Calculated properties

Q: What does DD-PBE0 on HSE06 geometries give for a substitutional Ir impurity at the Ti site in antiferrodistortive strontium titanium trioxide (defect charge +2, electron spin 3/2, point symmetry ~C1) (remark: some of the distortion may be the host's own)?
A: The net unpaired spin on all iridium atoms combined is 1.55 electrons, the net unpaired spin on all oxygen atoms combined is 1.42 electrons, the net unpaired spin on all strontium atoms combined is 0.02 electrons and the net unpaired spin on all titanium atoms combined is 0.00 electrons.